DFT results

3C-SiC crystal (F-43m) with 1.5×10²¹ sulfur atoms per cubic centimeter incorporated on 3.12% of its silicon sites, periodic impurity array (q = 0), undoped r2SCAN latt. params., site sym. 3m
functional: r2SCAN
remark: not checked against measurements
avg. NN bond length at the S atom: 1.987 Å
shortest distance from S to an atom in its first coordination shell: 1.807 Å
longest S nearest-neighbor bond length: 2.528 Å
deviation of the sulfur position from the ideal site: 0.54 Å
mean undoped-host bond length at the substitution site: 1.887 Å
mean lattice strain Δa/a on cell relaxation: 0.094 %

S-doped InSb (F-43m, 4.5×10²⁰ cm⁻³, 3.12% of Sb sites substituted), ordered array of neutral impurities with -43m local symmetry, at the pure host's r2SCAN+rVV10 lattice parameters
functional: r2SCAN
remark: not checked against measurements
avg. NN bond length at the S atom: 2.700 Å
deviation of the sulfur position from the ideal site: 0.00 Å
mean undoped-host bond length at the substitution site: 2.824 Å

4H-SiC (P63mc) with S on 2.78% of the C sites (1.3×10²¹ cm⁻³), periodic array of neutral dopants, site beside 4 Si (hexagonal), at the undoped r2SCAN lattice, site symmetry m
functional: r2SCAN
remark: not checked against measurements; another form is close in energy, and other methods may prefer it
avg. NN bond length at the S atom: 2.231 Å
shortest distance from S to an atom in its first coordination shell: 2.158 Å
longest S nearest-neighbor bond length: 2.442 Å
deviation of the sulfur position from the ideal site: 0.08 Å
mean undoped-host bond length at the substitution site: 1.886 Å
mean lattice strain Δa/a on cell relaxation: 0.495 %

diamond-structure Ge (Fd-3m) in which S replaces 1.56% of the atoms (N_S = 6.8×10²⁰ cm⁻³), periodic impurity array (q = 0), undoped r2SCAN latt. params., site sym. -43m
functional: r2SCAN
remark: not checked against measurements
avg. NN bond length at the S atom: 2.536 Å
deviation of the sulfur position from the ideal site: 0.00 Å
mean undoped-host bond length at the substitution site: 2.458 Å